DFT results

HSE06 hybrid DFT predicts that LaGaTe₃ [No. 156] has a calculated smallest direct gap of 0.730 eV.